Simulation summary

monoclinic MgHfAu<sub>4</sub> in C2/m by r2SCAN -> C<sub>46</sub> -9.1 GPa
orthorhombic Au<sub>2</sub>GeTe<sub>3</sub> in Imm2 by r2SCAN+rVV10 -> C<sub>11</sub> 90.5 GPa, C<sub>12</sub> 40.9 GPa, C<sub>13</sub> 58.6 GPa, C<sub>22</sub> 82.0 GPa, C<sub>23</sub> 45.3 GPa, C<sub>33</sub> 63.4 GPa
Ba2CaGa2P4 in C2/m by r2SCAN+rVV10 -> C<sub>44</sub> 22.2 GPa, C<sub>55</sub> 28.0 GPa, C<sub>66</sub> 35.4 GPa, C<sub>15</sub> 1.9 GPa, C<sub>25</sub> -0.7 GPa, C<sub>35</sub> 8.0 GPa
tetragonal Hf<sub>5</sub>CoRu<sub>4</sub> in P4/mmm by r2SCAN -> C<sub>11</sub> 377 GPa, C<sub>12</sub> 104 GPa, C<sub>13</sub> 115 GPa, C<sub>33</sub> 328 GPa, C<sub>44</sub> 86.3 GPa, C<sub>66</sub> 84.3 GPa
monoclinic K<sub>3</sub>Al<sub>2</sub>As<sub>3</sub> in P2<sub>1</sub>/m by r2SCAN+rVV10 -> C<sub>11</sub> 43.5 GPa, C<sub>12</sub> 11.9 GPa, C<sub>13</sub> 15.3 GPa, C<sub>22</sub> 42.0 GPa, C<sub>23</sub> 5.8 GPa, C<sub>33</sub> 58.1 GPa
tetragonal YV<sub>2</sub>Ga<sub>4</sub> in I4/mmm by r2SCAN -> C<sub>11</sub> 203 GPa, C<sub>12</sub> 85.0 GPa, C<sub>13</sub> 39.6 GPa, C<sub>33</sub> 187 GPa, C<sub>44</sub> 61.5 GPa, C<sub>66</sub> 99.7 GPa
monoclinic Pd<sub>8</sub>Ga<sub>2</sub>As in C2/m by r2SCAN -> C<sub>46</sub> 11.3 GPa
monoclinic Ba<sub>2</sub>EuCl<sub>7</sub> in P2<sub>1</sub>/c by r2SCAN+rVV10 -> C<sub>11</sub> 38.0 GPa, C<sub>12</sub> 26.8 GPa, C<sub>13</sub> 22.6 GPa, C<sub>22</sub> 61.5 GPa, C<sub>23</sub> 30.8 GPa, C<sub>33</sub> 60.5 GPa
orthorhombic Ba<sub>3</sub>P<sub>4</sub> in Fdd2 by r2SCAN+rVV10 -> C<sub>11</sub> 65.8 GPa, C<sub>12</sub> 27.2 GPa, C<sub>13</sub> 22.1 GPa, C<sub>22</sub> 55.7 GPa, C<sub>23</sub> 29.8 GPa, C<sub>33</sub> 80.6 GPa
orthorhombic Mg<sub>2</sub>ScPN<sub>4</sub> in Pmn2<sub>1</sub> by r2SCAN -> C<sub>11</sub> 266 GPa, C<sub>12</sub> 131 GPa, C<sub>13</sub> 123 GPa, C<sub>22</sub> 244 GPa, C<sub>23</sub> 92.1 GPa, C<sub>33</sub> 207 GPa
rhombohedral Sr<sub>3</sub>SbO<sub>6</sub> in R-3 by r2SCAN -> C<sub>15</sub> 3.6 GPa
tetragonal AgAlGeSe<sub>4</sub> in I-4 by r2SCAN+rVV10 -> C<sub>11</sub> 56.3 GPa, C<sub>12</sub> 24.5 GPa, C<sub>13</sub> 35.2 GPa, C<sub>33</sub> 55.1 GPa, C<sub>44</sub> 28.2 GPa, C<sub>66</sub> 25.2 GPa
Au2InGaTe4 in I-4 by r2SCAN+rVV10 -> C<sub>16</sub> -0.2 GPa
monoclinic La<sub>2</sub>Pd<sub>3</sub>Ge<sub>2</sub> in C2/m by r2SCAN -> C<sub>46</sub> -4.2 GPa
MgZn3Sb3 in R-3 by r2SCAN -> C<sub>15</sub> -4.4 GPa
tetragonal Hf<sub>2</sub>SiAsTe<sub>2</sub> in P-4m2 by r2SCAN+rVV10 -> C<sub>11</sub> 170 GPa, C<sub>12</sub> 39.1 GPa, C<sub>13</sub> 21.7 GPa, C<sub>33</sub> 46.6 GPa, C<sub>44</sub> 22.0 GPa, C<sub>66</sub> 67.9 GPa
orthorhombic NbN<sub>2</sub>F<sub>5</sub> in Imm2 by r2SCAN+rVV10 -> C<sub>11</sub> 16.2 GPa, C<sub>12</sub> 1.8 GPa, C<sub>13</sub> 9.3 GPa, C<sub>22</sub> 20.0 GPa, C<sub>23</sub> 7.5 GPa, C<sub>33</sub> 52.9 GPa
Na2BaCoV2O8 in P-3 by r2SCAN+U -> C<sub>15</sub> -1.3 GPa
Rb3SiF7 in P4/mbm by r2SCAN -> C<sub>11</sub> 39.2 GPa, C<sub>12</sub> 28.3 GPa, C<sub>13</sub> 23.0 GPa, C<sub>33</sub> 63.6 GPa, C<sub>44</sub> 21.3 GPa, C<sub>66</sub> 21.0 GPa
Sr2AuTe (strontium gold telluride) in Cmcm by r2SCAN+rVV10 -> C<sub>44</sub> 15.7 GPa, C<sub>55</sub> 33.3 GPa, C<sub>66</sub> 10.5 GPa
tetragonal TiNbWAl in P4mm by r2SCAN -> C<sub>11</sub> 270 GPa, C<sub>12</sub> 140 GPa, C<sub>13</sub> 120 GPa, C<sub>33</sub> 235 GPa, C<sub>44</sub> 78.4 GPa, C<sub>66</sub> 81.2 GPa
orthorhombic CoPTe in Pca2<sub>1</sub> by r2SCAN -> C<sub>11</sub> 302 GPa, C<sub>12</sub> 41.2 GPa, C<sub>13</sub> 38.5 GPa, C<sub>22</sub> 269 GPa, C<sub>23</sub> 35.5 GPa, C<sub>33</sub> 308 GPa
tetragonal YZr<sub>2</sub>Rh<sub>2</sub> in I4/mmm by r2SCAN -> C<sub>11</sub> 163 GPa, C<sub>12</sub> 97.5 GPa, C<sub>13</sub> 104 GPa, C<sub>33</sub> 149 GPa, C<sub>44</sub> 21.9 GPa, C<sub>66</sub> 47.6 GPa
tetragonal SrSnP in P4/nmm by r2SCAN+rVV10 -> C<sub>11</sub> 74.8 GPa, C<sub>12</sub> 52.8 GPa, C<sub>13</sub> 11.9 GPa, C<sub>33</sub> 124 GPa, C<sub>44</sub> 20.1 GPa, C<sub>66</sub> 47.6 GPa
tetragonal Ba<sub>2</sub>YCu<sub>3</sub>O<sub>6</sub> by r2SCAN -> C<sub>11</sub> 236 GPa, C<sub>12</sub> 111 GPa, C<sub>13</sub> 53.5 GPa, C<sub>33</sub> 121 GPa, C<sub>44</sub> 27.3 GPa, C<sub>66</sub> 87.1 GPa
tetragonal Zr<sub>2</sub>TiNi<sub>4</sub>Sb<sub>4</sub> in I-42m by r2SCAN -> C<sub>11</sub> 219 GPa, C<sub>12</sub> 70.1 GPa, C<sub>13</sub> 68.5 GPa, C<sub>33</sub> 220 GPa, C<sub>44</sub> 62.6 GPa, C<sub>66</sub> 69.4 GPa
monoclinic Y<sub>2</sub>Ti<sub>4</sub>O<sub>11</sub> in C2/c by r2SCAN -> C<sub>46</sub> 0.9 GPa
orthorhombic EuAu in Pnma by r2SCAN -> C<sub>11</sub> 65.8 GPa, C<sub>12</sub> 45.5 GPa, C<sub>13</sub> 33.8 GPa, C<sub>22</sub> 80.4 GPa, C<sub>23</sub> 44.4 GPa, C<sub>33</sub> 79.8 GPa
C4H10N4Si in P21 by r2SCAN+rVV10 -> C<sub>44</sub> 2.5 GPa, C<sub>55</sub> 7.4 GPa, C<sub>66</sub> 0.7 GPa, C<sub>15</sub> -0.4 GPa, C<sub>25</sub> -2.7 GPa, C<sub>35</sub> 2.4 GPa
CoAuSn4 in P4/mmm by r2SCAN -> C<sub>11</sub> 113 GPa, C<sub>12</sub> 63.9 GPa, C<sub>13</sub> 60.0 GPa, C<sub>33</sub> 123 GPa, C<sub>44</sub> 16.7 GPa, C<sub>66</sub> 35.0 GPa
monoclinic AgGeIrO<sub>6</sub> in C2/c by r2SCAN -> C<sub>46</sub> 10.6 GPa
rhombohedral W<sub>2</sub>Mn<sub>3</sub>Co in R-3m by r2SCAN -> C<sub>11</sub> 368 GPa, C<sub>12</sub> 86.9 GPa, C<sub>13</sub> 118 GPa, C<sub>33</sub> 460 GPa, C<sub>44</sub> 142 GPa, C<sub>14</sub> 14.1 GPa